DFT results

a free-standing (011) film of 8 cation layers cut from polar orthorhombic (Pca21) Hf0.5Zr0.5O2 (polar axis c, Hf and Zr in alternate planes, in-plane lattice relaxed, with areas as cut, bare, faces named by its polarization as cut) was studied in one-shot HSE06 on r²SCAN+rVV10 orbitals and geometries (remark: not checked against measurements; the film left that phase as it relaxed, and what it became depends on the search; the k-mesh can miss a band edge), where its ionisation energy of the positively polarised face equals 7.61 eV, its ionisation energy at the polarisation's negative face equals 7.61 eV, its depth of the conduction band minimum below the vacuum level of the positive polar face equals 1.98 eV, its electron affinity of the negative polar surface equals 1.98 eV and its calculated energy band gap (counting any surface states) equals 5.6 eV. Within HSE06 (partly with r²SCAN force constants) + T-matrix and Boltzmann transport, the point defect S$_\text{O}$ in rhombohedral ZnInGaO$_4$ (space group R3m) (ordered model, (1 Ga + 3 Zn)-coordinated O site, neutral, 1e20 defects/cm³, 300 K, relaxation-time approximation) (remark: the same calculation in r2SCAN missed its lab check; the real, disordered material conducts heat much less well) is found to have a vibrational frequency below which modes carry 50% of the phonon heat flux of 1.6 THz and a phonon mean free path at 50% cumulative thermal conductivity of 240 nm. Within harmonic transition-state theory on rev-vdW-DF2, SiH$_3$SiHSiH$_3$(ads) → SiH$_3$SiH(ads) + SiH$_3$(ads) on Si-terminated t-MoSi$_2$(112) (remark: this method missed its lab check on barriers; the saddle is mainly another motion than the bond's breaking) is found to have a 200 °C forward rate constant, log10(k/s⁻¹) of 6.4, a 300 °C forward rate constant, log10(k/s⁻¹) of 7.4, a 400 °C forward rate constant, log10(k/s⁻¹) of 8.1 and a log10 of the reverse rate constant in s⁻¹ at 300 °C, per site at unit coverages of 3.2. Within r²SCAN on r²SCAN+rVV10 geometries, a C atom (bonded to 3 H and N; one of 8 alike) of intact adsorbed Zr(NMe2)4 on bare RuAl (110) substrate (coverage 1.00 per nm²) is found to have a ground-state Bader charge of C of 0.29 e, a Q$_{Bader}$ of C (final state, incl. core-hole charge) of -0.81 e, an adsorbate's uptake of Bader electrons in response to core ionisation (overstates the charge transfer) of 0.56 and a CLS_max − CLS_min for C 1s over like atoms (initial state) of 0.80 eV. Within r²SCAN+rVV10//rev-vdW-DF2, O$_2$ dissociation (O$_2$* → 2 O*) on Rh(111) with 1.3 preadsorbed Cp ligands per nm² (1.57 nm² cell) (remark: the same calculation in rev-vdW-DF2 missed its lab check on clean surfaces' barriers; any barrier to entering the layer is left out; the slab's lower magnetic state isn't used) is found to have a transition-state energy relative to the gas-phase reactant of -1.72 eV. The reaction O-Ru(EtCp)* + H2 → O-RuH* + EtCpH (co-reactant's ligand exchange; following O-H* + Ru(EtCp)(dmpd) → O-Ru(EtCp)* + Hdmpd; the grafted Ru is bonded to one O and one OH of the surface; dmpd = 2,4-dimethylpentadienyl) on low-cristobalite SiO$_2$(101) with 4.9 single silanol groups per square nanometre (1.63 nm² cell) was studied in HSE06-D3(BJ)//r²SCAN+rVV10 (remark: r2SCAN+rVV10 missed its lab check on barriers; a higher saddle may lie on the way; a lower path may exist; a spin crossing wasn't calculated; the products lie above the transition state; the reference surface relaxed to a lower form; the saddle covers only part of the step), where its surface reaction barrier from the adsorbed reactant, E$_{act}$ equals 0.41 eV, its ΔE$_{TS}$ with reactants at infinite separation as reference equals 0.02 eV and its overall barrier height, largest energy difference between any state and a later, higher one, counting desorption equals 3.28 eV. Within LAK + Landauer transport, C at the asymmetric 33.6° grain boundary (-2 -13 5)/(-3 -3 2) (Σ33) in bcc Mo (lowest arrangement found, 2.86 solute atoms per nm²) (remark: the same calculation in r2SCAN missed its lab check on pure metals' clean boundaries; a lower structure may exist) is found to have a solute contribution to the specific grain boundary resistance of 0.182 fΩ m², an area-normalized resistance of 1.07 fΩ m², a 1 − T̄ for electrons incident from the (-2 -13 5) grain (T̄ = mean transmission probability) of 55.8 %, a 1 − T̄ for electrons incident from the (-3 -3 2) grain (T̄ = mean transmission probability) of 55.4 % and an area-normalised Landauer conductance, G/A of 0.5205 ×10¹⁵ S/m². the gas-phase reaction TiCpCl3 → TiCl3 + Cp was studied in ωB97M-V//PBE0-D3(BJ) (remark: not checked against measurements; unsure, as CCSD(T) disagrees), where its BDE at 298 K equals 289.5 kJ mol⁻¹, its free energy change ΔG for the reaction at 298 K, 1 bar equals 224 kJ mol⁻¹, its free energy change ΔG for the reaction at 500 K, 1 bar equals 180 kJ mol⁻¹ and its free energy change ΔG for the reaction at 700 K, 1 bar equals 138 kJ mol⁻¹. Within harmonic transition-state theory on rev-vdW-DF2, the reaction CH3* → CH2* + H* on Al/Ni-terminated NiAl(110) precovered with 5.3 CH3 per nm² (0.94 nm² cell) (remark: this method missed its lab check on clean surfaces' barriers) is found to have a 200 °C forward rate constant, log10(k/s⁻¹) of 4.7, a 300 °C forward rate constant, log10(k/s⁻¹) of 6.2, a 400 °C forward rate constant, log10(k/s⁻¹) of 7.2 and a log10 of the reverse rate constant in s⁻¹ at 300 °C, per site at unit coverages of 7.7. atomic Cl adsorbed on θ-TaN(0001), with a full layer of NH in the places of the next N (coverage 1.12 per nm²) was studied in r²SCAN+rVV10 (remark: an idealized termination), where its length of the shortest N-H···Cl H-bond, measured from the surface H atom to the acceptor equals 2.09 angstrom. (001)-oriented polar orthorhombic Hf$_{0.5}$Zr$_{0.5}$O$_2$ (space group Pca2_1) between short-circuited (110)-oriented molybdenum electrodes (8 cation planes thick, ordered alloy, bcc Mo strained to fit the film, abrupt single-domain model, polarization counted from cubic fluorite, with 1 O removed for each outermost cation at its top interface, at the top electrode) was studied in r²SCAN+rVV10 (remark: this method missed its lab check; includes any change in the interface's bonding), where its n-type Schottky barrier for P away from the electrode relative to P toward it equals 0.96 eV, its electron barrier for polarization away from the electrode minus that for polarization toward it, with the difference scaled to a thick film equals 1.07 eV and its effective screening length of the metal–ferroelectric interface equals 0.087 angstrom. Within HSE, hexagonal Zr$_5$CuBi$_3$ (space group P6$_3$/mcm) (r2SCAN structure) is found to have a (ρ₀λ)_a, constant mean free path of 40.3 ×10⁻¹⁶ Ω m², a ρλ along the c axis at constant λ of 13.6 ×10⁻¹⁶ Ω m² and a resistivity-mean free path product ρλ in the constant-λ approximation (from the orientationally averaged conductivity) of 24.4 ×10⁻¹⁶ Ω m². The etch step (*Si)3SiF + HF(g) → (*Si)2SiF2 + *SiH (HF breaking the Si-Si back bond) on Si(111) covered by 1 ML F (one per top Si atom) (1.15 nm² cell) was studied in ωB97M-V//r²SCAN+rVV10 (remark: not checked against measurements), where its initial-state adsorption energy E$_{ads}$ (negative values indicate binding) equals -0.13 eV and its reaction energy ΔE$_r$ from the isolated reactants to the product equals -0.57 eV. Within PBEsol on r²SCAN geometries, vacancy-mediated migration of iron in orthorhombic NiSi (space group Pnma) (on Ni's site, paired with a vacancy of Ni, axes b < a < c) (remark: the same calculation in r2SCAN missed its lab check; an upper bound) is found to have an E$_a$ for diffusion at constant c$_v$ of 2.67 eV. Within r²SCAN+rVV10, the ligand transfer Cl* + CH3COOH → CH3COO* + HCl, which hands CH3COO to a top Hf atom (originally bonded to 4 O and 3 Cl) on chlorinated m-HfO$_2$(-111), Cl areal density 9.2 × 10¹⁴ cm⁻² (1.31 nm² cell) (remark: a far lower form of the product probably exists; includes the strain of a crowded layer; the product has a lower form) is found to have an O-Hf distance of the newly formed bond in the product of 2.20 angstrom. Within HISS, O interstitial in an amorphous In-Zn mixed oxide (In:Zn = 5:1 by moles of metal) (at a site where it rests at charge 0 as a peroxide ion, with O bonded to In at 2.16 Å, In at 2.24 Å, and O bonded to In at 2.16 Å, In at 2.28 Å) (remark: a learned potential made the glass; not checked against measurements, and a related check on crystals missed; a single hole may be bound too weakly; one site in one model; includes a lasting rearrangement of the glass) is found to have a (0/1-) acceptor level below the conduction band of 0.23 eV, a (1-/2-) double acceptor level below the conduction band of 1.28 eV, a (0/1-) acceptor level above the valence band of 2.42 eV and a (1-/2-) double acceptor level above the valence band of 1.36 eV. Within optB88-vdW//rev-vdW-DF2, AlH2(iPr-amd) adsorbed on Al-terminated θ-CuAl2(001) (iPr-amd: N,N'-diisopropylacetamidinate) (remark: the same calculation in rev-vdW-DF2 missed its lab check) is found to have an E$_{ads}$ (negative if bound) of -1.90 eV and a reaction energy to form it from solid aluminum and gaseous CH$_4$, NH$_3$ and H$_2$ of 4.04 eV. Within rev-vdW-DF2, the reaction Al(CH3)(Cp)* → Al(Cp)* + CH3* on Al-terminated γ-TiAl(110) (remark: this method missed its lab check) is found to have an activation energy (E$_a$) relative to the adsorbed reactant state of 0.06 eV. an adlayer of N(CH3)2 on Si-terminated Mo3Si(110) (1.35 nm² cell) was studied in RPBE//rev-vdW-DF2 (remark: not checked against measurements; a forced packing, past saturation), where its adsorbate formation energy, averaged over all adsorbates at 6.7/nm², with respect to CH$_4$(g), NH$_3$(g) and H$_2$(g) equals 3.49 eV and its adsorbate formation energy, averaged over all adsorbates at 7.4/nm², with respect to CH$_4$(g), NH$_3$(g) and H$_2$(g) equals 3.95 eV. The reaction NH2* + FC6H4NH2 → C6H5FN* + NH3 on amorphous Si$_3$N$_4$ with 4.3 NH$_2$ and 4.3 NH per 100 Å² of surface (1.16 nm² cell, gas at 10 Pa) was studied in transition-state theory on rev-vdW-DF2//r²SCAN+rVV10 (remark: this method missed its lab check on sticking probabilities; its edge-sharing tetrahedra may be unusually reactive; one patch of a glass that a learned potential made; the slab has a lower form; with estimated vibrations), where its log10 of the back-reaction rate constant in s⁻¹ at 250 °C equals -2.8 and its log10 of the reactive uptake coefficient at 250 °C equals -14.6. An O atom (bonded to 2 Ga and 1 Zn; 3.96 Å from the defect) at an O vacancy (charge 0; the missing O was bonded to 1 In and 2 Ga; nearest metals In at 1.6 Å, Ga at 1.7 Å, Ga at 2.1 Å, Ga at 3.5 Å and Ga at 3.7 Å) in In-Ga-Zn oxide (amorphous, 1:2:1 metal atomic ratio) was studied in LAK on r²SCAN geometries (remark: such values missed their lab check; a learned potential made the glass), where its ¹⁷O quadrupole coupling constant (C_Q) equals 2.95 MHz. Within optB86b-vdW on r²SCAN geometries, W impurity in cubic Ir (space group Fm-3m) (remark: the same calculation in r2SCAN missed its lab check on differences between solutes) is found to have an activation energy for vacancy-mediated diffusion at equilibrium, referenced to the most stable site of 4.85 eV. Within ωB97M-V without VV10//ωB97X-D3(BJ), gaseous WOI (name: iodooxotungsten) is found to have a μ$_{tot}$ of 1.68 D. Within rev-vdW-DF2, the dissociation of SiHOCH(CH$_2$N(CH$_3$)$_2$)(CH$_3$)* into SiOCH(CH$_2$N(CH$_3$)$_2$)(CH$_3$)* and H* on Si-terminated NiSi$_2$(111) (remark: not checked against measurements) is found to have a ΔE$_{rxn}$ (species adsorbed separately) of -0.09 eV. Within r²SCAN+rVV10, a free-standing (101) film of 8 cation layers cut from polar orthorhombic (Pca21) ZrO2 (polar axis c, with 1 × (O replaced by N on the positive face and H⁺ added on the negative face) per 37 Å² cell) (remark: the same calculation in HSE06 missed its lab check; sensitive to the arrangement of H; the k-mesh can miss a band edge) is found to have an IE from the bulk valence band edge (P⁺ face) of 6.47 eV and a bulk-referenced ionization potential of the negatively polarized surface of 6.03 eV. (Sc, Mo) co-doped monoclinic ZrO$_2$ (P21/c) with 6.25% Sc and 3.12% Mo on the cation sites (stress-free, one quasi-random Zr29Sc2MoO64 cell) was studied in HSE (remark: not checked against measurements), where its calculated energy band gap (counting any defect levels) equals 3.3 eV. The point defect N$_\text{O}$ in α-BeO (charge -1, no free-carrier scattering, 1e20 defects/cm³, averaged over directions) was studied in r²SCAN + T-matrix and Boltzmann transport (remark: this method missed its lab check on dopants that give free carriers; the defect's scattering is probably a little low; the change in the bonds probably reaches beyond the atoms calculated), where its k$_L$ (T = 200 K) equals 548 W/mK, its k$_L$ (T = 400 K) equals 206 W/mK and its k$_L$ (T = 600 K) equals 125 W/mK. A surface Ru atom (bonded to 9 Ru, and to O of the adsorbate; level with the adsorbate-free surface's top heavy atom) beside intact adsorbed butanal on bare Ru(0001) slab (coverage 0.99 per nm²) was studied in r²SCAN+rVV10, where its shortest Ru–Ru bond length equals 2.58 angstrom, its longest Ru–Ru bond length equals 2.74 angstrom and its Ru–O(ads) bond length equals 2.12 angstrom. A free-standing 1.33 nm diameter [111] nanowire of RhAl (space group Pm-3m) (54 atoms per repeat, as Al27Rh27) was studied in RPBE on rescaled r²SCAN geometries (remark: not checked against measurements), where its formation energy per atom relative to the parent bulk crystal at 0 K equals 0.481 eV per atom and its effective surface energy γ$_{eff}$ at 0 K (excess energy per nominal area) equals 1.88 J m⁻². L12 Al3Zr(111) under a thin melt-quenched Al2O3 layer (layer of 52 atoms per nm², mean of 2 samples, 116 Å² surface cell) was studied in LAK + Boltzmann transport (remark: the same calculation in r2SCAN missed its lab check on pure metals; a learned potential made the layer; a wider cell would probably scatter more), where its degree of diffuse electron scattering, 1 - p (0 when purely specular) equals 0.621 and its resistivity increase due to surface scattering times film thickness, per surface, for thick films equals 10.92 μΩ cm nm. cubic Pd (space group Fm-3m) (in shear on (111) along [1-10], other stresses relaxed) was studied in r²SCAN (remark: a lower, probably false magnetic state was set aside), where its shear force per unit deformed area at 1.4% shear strain equals 0.39 GPa, its shear force per unit deformed area at 3.5% shear strain equals 0.89 GPa, its shear force per unit deformed area at 7% shear strain equals 1.28 GPa, its shear force per unit deformed area at 7.9% shear strain equals 1.32 GPa, its shear force per unit deformed area at 8.8% shear strain equals 1.37 GPa and its shear force per unit deformed area at 10.5% shear strain equals 1.50 GPa. Within GGA-PBEsol, ZrO$_2$ in the tetragonal P42/nmc structure with La replacing 6.25% of the cations, charge-balanced by vacancies on 1.56% of the O sites (clamped to the polar phase's (111) plane at +1% biaxial strain, in its own lowest orientation, one quasi-random Zr30La2O63 cell) (remark: the same calculation in r2SCAN+rVV10 missed its lab check; the tetragonal cell is distorted, and is tetragonal only on average) is found to have an average low-frequency dielectric constant at constant strain of 50.6, an out-of-plane static dielectric constant (constant strain, fourfold axis ~55° from the surface normal) of 41.7, a smallest principal value of ε$_r$^S (static) of 23.1, an intermediate principal value of the clamped static dielectric tensor of 52.0 and a largest principal low-frequency dielectric constant, clamped (fixed strain) of 76.7.